Computed values

Mo(C6H6)2* → Mo(C6H6)* + C6H6* on CO-precovered Mo(110) (9.1 CO/nm²), slab cell with a surface area of 1.75 nm²
functional: RPBE//rev-vdW-DF2
remark: the barrier may be too high, as the path starts above the reactants' lowest state; the path may rise further; any barrier to entering the layer is left out; only an estimate, as no saddle converged
transition-state energy relative to the gas-phase reactant: 1.88 eV